surface ring cyclo[CH2CH2CH2CHCH] on Si-terminated PtSi(011) (in the setting with b < a < c); detailed balance with unit sticking on rev-vdW-DF2 (remark: this method missed its lab check on binding energies); log10(k_des/s⁻¹) at 200 °C: -0.7; log10(k_des/s⁻¹) at 300 °C: 2.6; log10(k_des/s⁻¹) at 400 °C: 4.9
SiH2F2 surface species on C54-TiSi2(131) with Si and Ti in the outermost layer (axis lengths a < b < c); detailed balance with unit sticking on rev-vdW-DF2 (remark: this method missed its lab check on binding energies; some starts fell apart, so it may be short-lived); log10(k_des/s⁻¹) at 200 °C: 3.8; log10(k_des/s⁻¹) at 300 °C: 6.0; log10(k_des/s⁻¹) at 400 °C: 7.5
PH3 adsorbed on Co/Si-terminated CoSi2(110); detailed balance with unit sticking on r²SCAN+rVV10//rev-vdW-DF2 (remark: the same calculation in rev-vdW-DF2 missed its lab check on binding energies); log10(k_des/s⁻¹) at 200 °C: 0.6; log10(k_des/s⁻¹) at 300 °C: 3.1; log10(k_des/s⁻¹) at 400 °C: 4.9
MoF6 adsorbed on Si-terminated hexagonal MoSi2(10-11); detailed balance with unit sticking on rev-vdW-DF2 (remark: this method missed its lab check on binding energies; the surface itself rearranges); log10(k_des/s⁻¹) at 200 °C: -3.7; log10(k_des/s⁻¹) at 300 °C: -0.5; log10(k_des/s⁻¹) at 400 °C: 1.8
surface-bound AlH2(hfacac) on Rh(111), hfac: hexafluoroacetylacetonate; detailed balance with unit sticking on rev-vdW-DF2 (remark: this method missed its lab check on binding energies; some starts fell apart, so it may be short-lived); log10(k_des/s⁻¹) at 200 °C: -13.1; log10(k_des/s⁻¹) at 300 °C: -7.4; log10(k_des/s⁻¹) at 400 °C: -3.4
AlI on Al-terminated θ-CuAl2(001); detailed balance with unit sticking on rev-vdW-DF2 (remark: this method missed its lab check on binding energies); log10(k_des/s⁻¹) at 200 °C: -3.7; log10(k_des/s⁻¹) at 300 °C: -0.3; log10(k_des/s⁻¹) at 400 °C: 2.1
SiF4 adsorbed on W(110); detailed balance with unit sticking on rev-vdW-DF2 (remark: this method missed its lab check on binding energies); log10(k_des/s⁻¹) at 200 °C: 12.9; log10(k_des/s⁻¹) at 300 °C: 13.1; log10(k_des/s⁻¹) at 400 °C: 13.3
SiH2I2* on mixed Ru/Si-terminated RuSi(110) (CsCl structure); detailed balance with unit sticking on RPBE//rev-vdW-DF2 (remark: the same calculation in rev-vdW-DF2 missed its lab check on binding energies); log10(k_des/s⁻¹) at 200 °C: 8.8; log10(k_des/s⁻¹) at 300 °C: 10.2; log10(k_des/s⁻¹) at 400 °C: 11.2
Al(CH3)I2 adsorbed on Al-terminated Al3Ta(110); detailed balance with unit sticking on r²SCAN+rVV10//rev-vdW-DF2 (remark: the same calculation in rev-vdW-DF2 missed its lab check on binding energies); log10(k_des/s⁻¹) at 200 °C: -6.0; log10(k_des/s⁻¹) at 300 °C: -1.9; log10(k_des/s⁻¹) at 400 °C: 0.9
AlH2Cp adsorbed on Al/Co-terminated CoAl(110); detailed balance with unit sticking on optB88-vdW//rev-vdW-DF2 (remark: the same calculation in rev-vdW-DF2 missed its lab check on binding energies); log10(k_des/s⁻¹) at 200 °C: -18.6; log10(k_des/s⁻¹) at 300 °C: -12.0; log10(k_des/s⁻¹) at 400 °C: -7.4
adsorbed MoO2F2 on Mo(110); detailed balance with unit sticking on RPBE//rev-vdW-DF2 (remark: the same calculation in rev-vdW-DF2 missed its lab check on binding energies); log10(k_des/s⁻¹) at 200 °C: -8.3; log10(k_des/s⁻¹) at 300 °C: -3.8; log10(k_des/s⁻¹) at 400 °C: -0.7
Ir(CH2CHCH2)(CO)3 adsorbed on Ir(211); detailed balance with unit sticking on r²SCAN+rVV10//rev-vdW-DF2 (remark: the same calculation in rev-vdW-DF2 missed its lab check on binding energies; some starts fell apart, so it may be short-lived); log10(k_des/s⁻¹) at 200 °C: -30.2; log10(k_des/s⁻¹) at 300 °C: -21.5; log10(k_des/s⁻¹) at 400 °C: -15.3
Si2H6 adsorbed on RhSi(011) (MnP type, b < a < c setting) with Si termination; detailed balance with unit sticking on rev-vdW-DF2 (remark: this method missed its lab check on binding energies; some starts fell apart, so it may be short-lived); log10(k_des/s⁻¹) at 200 °C: 8.1; log10(k_des/s⁻¹) at 300 °C: 9.7; log10(k_des/s⁻¹) at 400 °C: 10.8
HN(CH3)2 on Al/Rh-terminated RhAl(110); detailed balance with unit sticking on r²SCAN+rVV10//rev-vdW-DF2 (remark: the same calculation in rev-vdW-DF2 missed its lab check on binding energies); log10(k_des/s⁻¹) at 200 °C: 4.9; log10(k_des/s⁻¹) at 300 °C: 6.9; log10(k_des/s⁻¹) at 400 °C: 8.3
SiF3N(CH3)2 adsorbed on Si-terminated HfSi(210) (axes b < c < a); detailed balance with unit sticking on r²SCAN+rVV10//rev-vdW-DF2 (remark: the same calculation in rev-vdW-DF2 missed its lab check on binding energies); log10(k_des/s⁻¹) at 200 °C: 7.6; log10(k_des/s⁻¹) at 300 °C: 9.3; log10(k_des/s⁻¹) at 400 °C: 10.6
I(ads) as an atomic adsorbate on Al-terminated Al3Ti(110); detailed balance with unit sticking on optB88-vdW//rev-vdW-DF2 (remark: the same calculation in rev-vdW-DF2 missed its lab check on binding energies); log10(k_des/s⁻¹) at 200 °C: -14.7; log10(k_des/s⁻¹) at 300 °C: -9.8; log10(k_des/s⁻¹) at 400 °C: -6.3
NO on the Si-terminated (110) surface of Mo5Si3; detailed balance with unit sticking on RPBE//rev-vdW-DF2 (remark: the same calculation in rev-vdW-DF2 missed its lab check on binding energies); log10(k_des/s⁻¹) at 200 °C: -3.3; log10(k_des/s⁻¹) at 300 °C: 0.3; log10(k_des/s⁻¹) at 400 °C: 2.8
AlBr adsorbed on Al-terminated γ-TiAl(110); detailed balance with unit sticking on rev-vdW-DF2 (remark: this method missed its lab check on binding energies); log10(k_des/s⁻¹) at 200 °C: -8.6; log10(k_des/s⁻¹) at 300 °C: -4.3; log10(k_des/s⁻¹) at 400 °C: -1.4
AlH3(N(CH3)3) adsorbed on Al/Ni-terminated NiAl(110); detailed balance with unit sticking on optB88-vdW//rev-vdW-DF2 (remark: the same calculation in rev-vdW-DF2 missed its lab check on binding energies); log10(k_des/s⁻¹) at 200 °C: -1.7; log10(k_des/s⁻¹) at 300 °C: 1.6; log10(k_des/s⁻¹) at 400 °C: 3.8
AlI on Al/Ir-terminated IrAl(110); detailed balance with unit sticking on optB88-vdW//rev-vdW-DF2 (remark: the same calculation in rev-vdW-DF2 missed its lab check on binding energies); log10(k_des/s⁻¹) at 200 °C: -18.2; log10(k_des/s⁻¹) at 300 °C: -12.2; log10(k_des/s⁻¹) at 400 °C: -8.0
O2 on (010)-oriented NiSi with a mixed Ni/Si terminating layer (crystal axes chosen so that b < a < c); detailed balance with unit sticking on r²SCAN+rVV10//rev-vdW-DF2 (remark: the same calculation in rev-vdW-DF2 missed its lab check on binding energies; some starts fell apart, so it may be short-lived); log10(k_des/s⁻¹) at 200 °C: -19.4; log10(k_des/s⁻¹) at 300 °C: -13.2; log10(k_des/s⁻¹) at 400 °C: -8.8
Ru(PhEt)(chd) adsorbed on Ru(0001), PhEt: ethylbenzene, chd: 1,3-cyclohexadiene; detailed balance with unit sticking on r²SCAN+rVV10//rev-vdW-DF2 (remark: the same calculation in rev-vdW-DF2 missed its lab check on binding energies); log10(k_des/s⁻¹) at 200 °C: -7.5; log10(k_des/s⁻¹) at 300 °C: -3.1; log10(k_des/s⁻¹) at 400 °C: 0.0
SiFI3 on the Si-terminated (10-12) surface of TaSi2; detailed balance with unit sticking on optB88-vdW//rev-vdW-DF2 (remark: the same calculation in rev-vdW-DF2 missed its lab check on binding energies); log10(k_des/s⁻¹) at 200 °C: 9.8; log10(k_des/s⁻¹) at 300 °C: 11.0; log10(k_des/s⁻¹) at 400 °C: 11.8
PH3 on Co/Si-terminated CoSi(100); detailed balance with unit sticking on optB88-vdW//rev-vdW-DF2 (remark: the same calculation in rev-vdW-DF2 missed its lab check on binding energies); log10(k_des/s⁻¹) at 200 °C: -0.4; log10(k_des/s⁻¹) at 300 °C: 2.4; log10(k_des/s⁻¹) at 400 °C: 4.4